r2SCAN molecular dynamics run on (110) surface of aluminum, initially bare, with 4.4 chlorine atoms added per square nanometer, recoil ejection of AlCl from the surface, kick along the outward normal to the group fragment of 1 Al and 1 Cl as a whole with ligands that it shared with its neighbours, which has 7 Al-Al, 1 Al-Cl and 1 Cl-Al bonds to the surface and whose Al lies 2.12 Å below the highest atom, 0.90 nm² cell at 0 K, one trajectory after a recoil of 3.208 eV finished: kinetic energy of the fragment of 1 Al and 1 Cl along the normal (at 186.82 fs) = 0.38 eV, kinetic energy of the fragment of 1 Al and 1 Cl along the normal (at 241.36 fs) = 0.21 eV